We ran r2SCAN on U4PuN5 (space group Cm) and found that its max. atomic moment is 4.09 μB, its saturation magnetisation μ_0M_s is 0.00 T, its absolute spin polarisation at the Fermi level is 0.0 % and its ferromagnetic stabilization energy relative to the lowest competing magnetic order is -13 meV per magnetic atom.
We ran r2SCAN on TaNiIr₂ (space group P4/mmm) and found that its max. atomic moment is 0.47 μB, its saturation magnetisation μ_0M_s is 0.15 T, its absolute spin polarisation at the Fermi level is 32 % and its ferromagnetic stabilization energy relative to the lowest competing magnetic order is 28 meV per magnetic atom.
We ran r2SCAN on ThCm2O5 (space group R-3m) and found that its max. atomic moment is 6.36 μB, its saturation magnetisation μ_0M_s is 0.00 T and its ferromagnetic stabilization energy relative to the lowest competing magnetic order is -18 meV per magnetic atom.
When MnFeAlO4 (space group Imma) is calculated with r2SCAN+U, the max. atomic moment is 3.43 μB, the saturation magnetisation μ_0M_s is 0.00 T and the ferromagnetic stabilization energy relative to the lowest competing magnetic order is -47 meV per magnetic atom.